Relaxed structures from a DFT study of the aqueous cleavage of the Ti-N bond of TiF3-NHTi(OH)3 (a cluster model of the oxidised surface of a nitride of Ti) by OH⁻; 3 further explicit waters, hydrolysis

They can include metastable forms and fragments. Learned potentials proposed many of the starting structures.

The reactants' complex (3 F, 11 H, 1 N, 7 O and 2 Ti atoms, charge -1, singlet), relaxed in B3LYP-D4 in a continuum of water:
24
pbc="F F F"
O 2.151 0.326 3.15
Ti 1.329 -0.141 1.59
O 1.838 0.867 0.219
O 1.495 -1.912 1.371
N -0.652 0.198 1.753
Ti -1.944 -0.448 0.117
F -2.06 1.442 -0.169
F -3.711 -0.606 -0.487
F -2.174 -1.947 1.219
O -0.931 -0.983 -1.114
O 0.728 -3.076 -0.902
O 0.904 0.68 -2.217
O -0.843 2.839 -2.108
H 2.533 1.205 3.31
H 1.555 0.81 -0.753
H 1.284 -2.399 0.521
H -0.804 1.203 1.889
H -1.321 2.395 -1.37
H 0.086 -2.336 -1.078
H 1.389 -3.013 -1.608
H 0.379 1.512 -2.292
H 0.227 0.017 -1.927
H -0.462 3.639 -1.716
H -0.996 -0.268 2.6

The products' complex (3 F, 11 H, 1 N, 7 O and 2 Ti atoms, charge -1, singlet), relaxed in B3LYP-D4 in a continuum of water:
24
pbc="F F F"
O 1.673 -0.905 -0.538
Ti 0.818 -2.242 0.009
O -0.493 -1.792 1.208
O 1.881 -3.639 0.597
N -0.28 -2.811 -1.722
Ti -1.696 1.224 -0.706
F -1.517 -0.243 -1.878
F -3.516 1.341 -1.128
F -1.544 3.083 -0.674
O -1.659 0.66 0.877
O 1.525 3.062 0.693
O 0.396 1.359 -1.06
O -0.031 1.951 2.637
H 2.842 -3.672 0.471
H -0.908 -0.893 1.164
H 1.021 2.716 1.475
H -0.921 -3.595 -1.569
H -0.572 2.591 3.123
H 2.451 2.837 0.868
H 0.884 0.498 -0.903
H 0.31 -3.051 -2.524
H 0.848 2.026 -0.473
H -0.667 1.481 2.037
H -0.844 -1.986 -1.983

The products' complex (3 F, 11 H, 1 N, 7 O and 2 Ti atoms, charge -1, singlet), relaxed in B3LYP-D4 in a continuum of water:
24
pbc="F F F"
O 1.532 -0.684 -0.425
Ti 0.777 -1.771 0.621
O -1.085 -1.651 0.661
O 1.879 -2.923 1.637
N 0.596 -3.381 -0.874
Ti -1.118 2.306 0.291
F -1.989 0.72 -0.319
F -2.705 3.078 0.91
F -0.265 3.964 0.016
O -0.414 1.761 1.716
O 0.758 -0.457 2.343
O 0.455 1.604 -1.038
O -2.023 3.009 -1.925
H 2.827 -2.993 1.448
H -1.48 -0.833 0.286
H 0.31 0.43 2.14
H 0.119 -4.201 -0.487
H -1.9 2.329 -2.606
H 1.634 -0.246 2.699
H 0.879 0.714 -0.807
H 1.506 -3.703 -1.213
H 1.183 2.238 -1.123
H -1.534 3.778 -2.257
H 0.058 -3.087 -1.694

The reactants' complex (3 F, 11 H, 1 N, 7 O and 2 Ti atoms, charge -1, singlet), relaxed in B3LYP-D4 in a continuum of water:
24
pbc="F F F"
O 2.378 1.439 1.221
Ti 1.007 0.457 0.436
O 0.606 1.392 -1.133
O 1.926 -0.934 -0.242
N -0.859 -0.535 0.295
Ti -1.953 0.262 -1.381
F -0.898 -0.944 -2.45
F -2.036 1.474 -2.837
F -2.321 1.741 -0.169
O -3.411 -0.539 -1.338
O 0.823 -2.825 -1.801
O -0.32 1.97 1.432
O 0.875 -0.414 2.497
H 2.269 2.042 1.971
H 0.463 -1.289 2.584
H 0.49 2.354 -1.091
H -1.429 -0.449 1.14
H 1.732 -0.477 2.95
H 0.145 -2.183 -2.128
H 1.345 -3.067 -2.581
H -0.545 1.752 2.35
H 1.6 -1.678 -0.817
H -1.176 1.993 0.929
H -0.711 -1.539 0.163
